Simulation summary

* LaCuCoP2 (I-4m2), (100) surface, 7.9 Å film: DFT-PBEsol vacuum work function 3.92 eV
* Ta3Mo (P4/nmm), (001)-oriented surface, 13.0 Å film: DFT-PBEsol vacuum work function 4.03 eV
* Pt2CuZn (I4/mmm), (100) surface, 4.0 Å film: DFT-PBEsol vacuum work function 5.26 eV
* Y2SiSe (I4_1/amd), (001)-oriented surface, 8.6 Å film: DFT-HSE06 vacuum work function 3.66 eV
* MgMo2Si2 (P4/mbm), (100)-oriented surface, 6.6 Å film: DFT-r2SCAN vacuum work function 4.28 eV
* Sc2Ag2C (R-3m), (10-11)-oriented surface, 11.2 Å film: DFT (LDA) (remark: doubtful: the cells may differ in a second way, such as a distortion that only some of them made, so their differences needn't come from the stated change) vacuum work function 3.19 eV
* Be2Ru (P63/mmc), (10-10) surface, 3.7 Å film: MS-PBEl vacuum work function 4.50 eV
* Rb2MnCu2Te4, thin (110)-oriented layer, about 8 Å thick (on the ordered crystal's own axes): DFT (LDA) vacuum work function 4.35 eV
* InTeS (Cmcm), (010)-oriented surface, 13.8 Å film: DFT-r2SCAN vacuum work function 6.14 eV
* InNiBi (F-43m), (110) surface, 4.5 Å film: DFT-r2SCAN vacuum work function 4.08 eV
* Hf2Ni2Zn3 (C2/m), (100)-oriented surface, 4.1 Å film: DFT-PBEsol vacuum work function 3.85 eV
* BaPd2Ga (R-3m), (11-20)-oriented surface, 13.1 Å film: DFT-HSE06 vacuum work function 3.05 eV